Computed values

According to HSE06 ΔSCF on r2SCAN+rVV10 geometries, a C atom (in C6H17N2Si; bonded to 3 H and N; C-N 1.50 Å; one of 3 alike) of reacted SiMe2(NMe2)2 (split into C6H17N2Si (on N and Si) and H (on N)) on pristine β-Si<sub>3</sub>N<sub>4</sub>(0001) (adsorbate coverage of 0.67 per nm²) (remark: not checked against measurements; the surface is metastable, as it has a lower form; other products may be lower) has a C 1s XPS chemical shift vs. C bonded to 3 H and one N in gas-phase BDMADMS of 0.63 eV.

According to r²SCAN, Cr diffusion via vacancies in nickel monoaluminide (space group Pm-3m) (substitutional on the Al site, paired with V_Al) (remark: in the lowest pair an atom of Ni has filled the Al vacancy and left its own site empty) has a Bader charge of Cr in the lowest-energy configuration of 0.62 e, a Cr magnetic moment in the lowest-energy configuration of 3.19 Bohr magnetons, a relaxation volume in the lowest-energy state of -5.2 Å^3, a nearest chromium-nickel separation in the lowest-energy state of 2.52 Å and a nearest chromium-aluminum separation in the lowest-energy state of 2.74 Å.

According to rev-vdW-DF2, the band of the antisymmetric N-C stretch of CH3 bonded to N (one mode per cell) at the reacting site after the step SiMe3(NMe2) → SiMe3* + NMe2* on InP(110), clean surface (1.5 nm² per periodic cell) (remark: not checked against measurements; the product may have lower forms) has an out-of-plane IR intensity per cell of 0.7 km/mol.

According to optB88-vdW//rev-vdW-DF2, I loss from MoI<sub>4</sub>* to give MoI<sub>3</sub>* and I* on the Si-terminated (112) facet of tetragonal-phase MoSi<sub>2</sub> already carrying 8.1 Cl adatoms per nm² (slab cell with a surface area of 1.24 nm²) (remark: the same calculation in rev-vdW-DF2 missed its lab check on clean surfaces' barriers; the surface itself rearranges; it may split as it lands; the layer has a lower arrangement that the search missed; the layer rearranges into a higher form than its reference, and a lower one may exist; may include a further rebuilding of the surface; no saddle, and the path may rise further) has a ΔE<sub>max</sub> of the proposed path vs. adsorbed reactant of 2.06 eV.

According to harmonic transition-state theory on rev-vdW-DF2, *MoF<sub>6</sub> + *SiH<sub>3</sub> → *MoF<sub>5</sub> + *SiH<sub>3</sub>F on Si-terminated Mo<sub>5</sub>Si<sub>3</sub>(110) (remark: this method missed its lab check on barriers; a lower path, on which other bonds change too, may exist; further bonds break past the saddle) has a log10 of the forward rate constant in site⁻¹ s⁻¹ at 200 °C and unit coverages of -3.2, a log10 of the forward rate constant in site⁻¹ s⁻¹ at 300 °C and unit coverages of -0.3, a log10 of the forward rate constant in site⁻¹ s⁻¹ at 400 °C and unit coverages of 1.7 and a common logarithm of the rate constant of the back reaction in s⁻¹ per site, at 300 °C and unit coverages of -10.1.

According to rev-vdW-DF2, the band of the Hf-N stretch of N bonded to two C and Hf (mixed with the rock of CH3 bonded to N; rock of CH3 bonded to C; one mode per cell) at the reacting site after the step N-H* + Hf(NEtMe)4 → N-Hf(NEtMe)3* + HNEtMe on NH<sub>2</sub>/H-terminated AlN(10-10) (one NH<sub>2</sub> on each surface Al, one H on each surface N) (0.9 nm² per periodic cell) (remark: the product may have lower forms) has a band position (harmonic approximation) of 545 1/cm.

At the PBEsol on r2SCAN+rVV10 geometries level, a free-standing (101) film of 6 cation layers cut from tetragonal (P42/nmc) ZrO2 (indexed on a 3.6 × 3.6 × 5.2 Å cell, with 2 H2O taken up on each face, doped with 1 Ti for Zr per 45 Å² cell, dopants in the middle layers) (remark: not checked against measurements) shows an energy to dissolve rutile TiO<sub>2</sub> in the host and precipitate monoclinic ZrO<sub>2</sub> of 0.278 eV per Ti.

At the r²SCAN level, Au diffusion via vacancies in molybdenum phosphide (space group P-6m2) (substitutional on the P site, paired with V_P) (remark: not checked against measurements) shows a vacancy–solute binding energy, positive for attraction of 0.08 eV.

At the B3LYP-D4/C-PCM level, TS1 for H<sub>3</sub>O⁺ acid hydrolysis of the Si-O bond in Si(OH)<sub>3</sub>-OSiH<sub>3</sub>, a SiO<sub>2</sub> cluster model, in water (6 further explicit waters, etchant at 1 mol/L, associative path; at this point: Si-O forms) shows a Si–O distance to the leaving group of 1.662 Å, an absolute value of the imaginary frequency of 133 1/cm, a bond-forming Si–O distance of 2.303 Å and an attack angle relative to the bond to the leaving group of 177 °.

At the r²SCAN level, Os diffusion via vacancies in titanium carbide (space group Fm-3m) (substitutional on the Ti site, paired with V_Ti) shows a Bader atomic charge of osmium in the transition-state configuration of 0.94 e, a transition-state osmium magnetic moment of 0 Bohr magnetons, a relaxation volume at the saddle point of 9.1 Å^3 and a d<sub>min</sub>(Os-C) at the TS of 1.88 Å.

At the r2SCAN + T-matrix and Boltzmann transport level, interstitial Na (Na<sub>i</sub>) in wurtzite gallium nitride (space group P6<sub>3</sub>mc) (+1 charge state, excluding phonon scattering by free carriers, isotropic average) (remark: this method missed its lab check on dopants that give free carriers; the defect's scattering is probably a little low) shows a defect concentration n<sub>d</sub> that lowers κ<sub>L</sub> by 10% at 300 K of 8.7e+18 per cm³ and a defect concentration n<sub>d</sub> that lowers κ<sub>L</sub> by 50% at 300 K of 2e+20 per cm³.

According to rev-vdW-DF2, the reaction (CH3)2NNH2* → CH3N(CH2)NH2* + H* on Mo(110) precovered with 2.3 acac per nm² (1.75 nm² cell, acac: acetylacetonate) (remark: this method missed its lab check on clean surfaces' barriers; the layer has a lower arrangement that the search missed; any barrier to entering the layer is left out) has an apparent activation barrier, referenced to the gas-phase reactant of -0.72 eV.

At the ωB97X-D3(BJ) level, the transition state for gas-phase oxidative addition of CH<sub>3</sub>CH<sub>2</sub>I to Co(CH<sub>2</sub>CHCH<sub>2</sub>)(CO)<sub>2</sub> to give Co(CH<sub>2</sub>CHCH<sub>2</sub>)(C<sub>2</sub>H<sub>5</sub>)I(CO)<sub>2</sub> (on the singlet surface) shows a C···I separation in the bond undergoing cleavage of 2.50 Å, a Mayer bond order of the breaking C–I bond of 0.62, a r(Co–C) for the bond being formed of 2.55 Å, a Mayer bond index for the forming Co-C bond of 0.33, a r(Co–I) for the bond being formed of 2.58 Å and a Mayer bond index for the forming Co-I bond of 0.59.

According to GGA-PBEsol, niobium trialuminide (space group I4/mmm) (D0₂₂, (010)[100] shear, other stress components relaxed) has a true stress in shear at 1.4% strain of 2.01 GPa, a true stress in shear at 3.5% strain of 4.99 GPa, a true stress in shear at 7% strain of 9.77 GPa, a true stress in shear at 10.5% strain of 14.1 GPa, a true stress in shear at 14% strain of 17.9 GPa and a true stress in shear at 17.5% strain of 21.1 GPa.

At the optB86b-vdW on r2SCAN geometries level, Y in solid solution in osmium (space group P6<sub>3</sub>/mmc) (remark: the same calculation in r2SCAN missed its lab check on differences between solutes) shows an equilibrium activation energy for diffusion by the vacancy mechanism, relative to its most stable site of 5.38 eV.

At the ωB97M-V/SMD//B3LYP-D4 with 12 explicit outer waters and a learned potential's vibrations level, the aqueous conversion of [Bi(C2H7NO)(OH)(H2O)3]²⁺ (pentagonal pyramidal, singlet, ligand bound by 1 alcohol OH and 1 amine N, protonated at coordinated alcohol O) to [Bi(C2H6NO)(H2O)6]²⁺ (dodecahedral, singlet, ligand bound by 1 alcohol O and 1 amine N) (balanced by liquid water; ligand, in any protonation state: ethanolamine) (remark: not checked against measurements; unsure by about 10 kJ/mol) shows a ΔG° at 25 °C of 7.0 kJ/mol.

According to r2SCAN+rVV10, polar o-ZrO<sub>2</sub> co-doped on the cation sublattice with Sc (12.5%) and Mo (6.25%) (no applied stress, one SQS realization with cell contents Zr<sub>26</sub>Sc<sub>4</sub>Mo<sub>2</sub>O<sub>64</sub>) has an effective coordination number of scandium of 6.4, an average bond length l<sub>av</sub> of Sc of 2.150 Å, an effective coordination number of zirconium of 6.6, an average bond length l<sub>av</sub> of Zr of 2.139 Å, an effective coordination number of molybdenum of 5.2 and an average bond length l<sub>av</sub> of Mo of 1.905 Å.

According to GGA-PBEsol, Ni substituting for Al at the Σ3 (111)[1-10] symmetric tilt grain boundary in CsCl-type RuAl (3.24 solute atoms per nm²) has a magnetic moment of the Ni solute of 0.00 Bohr magnetons.

At the PBEsol on r2SCAN geometries level, Ti on Ru's site in amorphous Ru72B28 (mean over sites) (remark: the same calculation in r2SCAN missed its lab check; a learned potential made the glass; some hops differ from the host atom's; only 1 site gave a value; sites were chosen for an easy hop of the host's atom) shows a vacancy-mechanism activation energy referenced to Ru self-diffusion, ΔE<sub>m</sub> − E<sub>b</sub> with E<sub>b</sub> positive for attraction of -0.64 eV.

At the r²SCAN level, an O atom (bonded to 3 Ga; 3.21 Å from the defect) at an O vacancy (charge +2; the missing O was bonded to 4 Ga; nearest metals Ga at 2.1 Å, Ga at 2.1 Å, Ga at 2.3 Å, Ga at 2.4 Å and Ga at 3.1 Å) in amorphous Ga2O3 (remark: not checked against measurements; a learned potential made the glass; without the cell's charged background, about 0.2 eV higher per unit of positive charge; with the core hole its sign may differ) shows a ΔE<sub>B</sub>(O 1s, initial state) with respect to the pristine-film O average of 0.62 eV and an O 1s BE shift (initial state only, same atom, defective minus pristine) of 0.12 eV.

According to HSE, a defect pair of a Mg-on-Si substitution and a Ga-on-Si substitution (MgSi–GaSi) in 4H-silicon carbide (lowest formation energy configuration for each q) (remark: the spin is unsure; the pair may not be bound; its two charges lie on unlike sites or axes; not checked against measurements) has a trap level E<sub>t</sub> − E<sub>v</sub> (-2/-1) of 1.18 eV, a rate of change with pressure of E<sub>T</sub> − E<sub>V</sub> for the (-1/-2) level of 3 meV/GPa and a d[E<sub>C</sub> − ε(-1/-2)]/dP of -1 meV/GPa.

According to r2SCAN ΔSCF on r2SCAN+rVV10 geometries, an N atom (bonded to 2 C and Si, and to Si of the surface) of intact adsorbed SiMe3(NMe2) on p(2×2) asymmetric-dimer phase of clean Si<sub>0.5</sub>Ge<sub>0.5</sub>(100) (adsorbate coverage of 0.82 per nm²) (remark: not checked against measurements; one random arrangement of the alloy) has a binding-energy offset of the N 1s XPS peak from that of N bonded to 2 C and one Si in gas-phase N-(trimethylsilyl)dimethylamine of 1.58 eV, a N 1s core-electron binding-energy shift excluding final-state relaxation, relative to N coordinated by 2 C and Si in gas-phase SiMe₃(NMe₂) of 3.79 eV and a N 1s binding energy shift due to final-state screening (reference: nitrogen attached to 2 C and one Si in an isolated SiMe3(NMe2) molecule) of -2.21 eV.

At the r²SCAN level, an O atom (bonded to 1 In, 2 Ga and 1 Zn at 1.94 to 2.24 Å) in amorphous oxide with a metal composition of In:Ga:Zn = 2:3:1 (pristine, quenched model 5) (remark: such values missed their lab check; a learned potential made the glass) shows a NQCC C_Q for ¹⁷O of -1.00 MHz and a quadrupolar asymmetry parameter η<sub>Q</sub> of 0.47.

At the optB86b-vdW on r2SCAN geometries level, Cu on Ni's site in Ni2Si (space group Pnma) (the lowest of the inequivalent sites, rich limits set by the pure elements or spontaneous vacancies, ignoring other compounds) (remark: not checked against measurements) shows a dissolution energy of Cu from bulk Cu (Ni-rich) of 0.81 eV and a dissolution energy of Cu from bulk Cu (Si-rich) of 0.01 eV.

According to one-shot HSE06 on r2SCAN+rVV10 orbitals and geometries, a free-standing (001) film of 6 cation layers cut from polar orthorhombic (Pca21) Hf0.5Zr0.5O2 (polar axis c, Hf and Zr in alternate planes, 1×2 cell, with 2 × (OH⁻ added on the positive face and H⁺ added on the negative face), doped with 2 La for Hf and 1 O vacancy per 53 Å² cell, dopants in the middle layers) (remark: not checked against measurements; sensitive to the arrangement of H; the k-mesh can miss a band edge) has an ionisation potential at the negatively polarised face of 7.76 eV and an EA (negative polar face) of 2.48 eV.

According to DD-r2SCAN, a defect pair of a N-on-O substitution and a Hf-on-Si substitution (NO–HfSi) in alpha-quartz silica (lowest formation energy configuration for each q) (remark: the pair may not be bound; the supercell may bias an open shell's anisotropy; not checked against measurements) has a dE_f/dε for biaxial strain in the (001) plane, tension positive, q = 0 of -112 meV/%, a minimum ∂E<sub>form</sub>/∂ε over orientations, uniaxial tension along [100] with lateral relaxation, charge state 0 of -89 meV/% and a highest slope of formation energy vs. tensile strain among defect orientations, uniaxial stress along [100], charge 0 of 20 meV/%.

According to transition-state theory on HSE06//r2SCAN+rVV10 with r2SCAN+rVV10's prefactor, a single Sb adatom on bare Si(100), with buckled dimers (p(2×2)) (remark: the same calculation in r2SCAN+rVV10 missed its lab check on barriers; the adatom is metastable, as it's lower once it enters or rearranges the surface; probably depends on the cell's size) has a k<sub>hop</sub>,2 per path, second-easiest direction (T = 25 °C) of 8.5e-11 s⁻¹, a k<sub>hop</sub>,2 per path, second-easiest direction (T = 100 °C) of 2.4e-06 s⁻¹, a k<sub>hop</sub>,2 per path, second-easiest direction (T = 250 °C) of 0.29 s⁻¹ and a k<sub>hop</sub>,2 per path, second-easiest direction (T = 400 °C) of 190 s⁻¹.

According to LDA on r2SCAN+rVV10 geometries, a freestanding (110)-oriented rutile TiO<sub>2</sub> (P42/mnm) film 6 cation layers thick (2×1 cell, bare, 1 Al_Ti + 1 H_i per 38 Å² cell, dopants in the outermost cation layer) (remark: not checked against measurements) has a solution energy (taking up corundum and H2O and giving off rutile TiO2) of -0.227 eV per Al and a dopant-induced shift in the vacuum-level step ΔE<sub>vac</sub> (dopant side minus far side) of -0.87 eV.

At the ωB97M-V//ωB97X-D3(BJ) level, the reactant complex of the gas-phase oxidative addition MoHCp(CO)2 + HCl → MoH2CpCl(CO)2 (spin singlet) (remark: not checked against measurements) shows a relative enthalpy ΔH at 298 K (isolated reactants taken as zero) of -57.4 kJ/mol.

At the r2SCAN+rVV10 level, the reaction Zn-O + H2 → Zn-H + H-O of one molecule with one Zn-O bond in amorphous phase of InGaZnO<sub>4</sub> (one representative 2.05 Å Zn–O bond, attacked Zn bonded to 5 O, leaving O bonded to 2 In and 2 Zn at 94°, 101° and 118° to the bond, molecule beside it, before reaction) (remark: a learned potential made the glass) shows a QTAIM charge of the attacked Zn center of 1.32 e, a leaving O Bader charge of -1.25 e, an AIM charge on the attacking hydrogen atom from the reactant molecule of 0.02 e and an atoms-in-molecules (AIM) net charge of the transferred hydrogen of -0.06 e.

According to LAK on r2SCAN geometries, Be-doped SiGe (F-43m, 6.25% of Si sites substituted, 1.5×10²¹ cm⁻³) (ordered alloy supercell, periodic charge-neutral doping, pristine r2SCAN lattice constants, SOC not included) (remark: not checked against measurements) has a CBM-referenced L-valley energy of the dopant-free host of 0.450 eV and a dopant-induced change in the L-valley offset from the conduction band edge of 0.032 eV.

At the rev-vdW-DF2 level, *N<sub>2</sub>O → *NO + *N over Pt(111) (remark: this method missed its lab check; an earlier saddle may be higher) shows an activation barrier relative to the adsorbed reactant of 0.32 eV and an apparent activation barrier, referenced to the gas-phase reactant of 0.11 eV.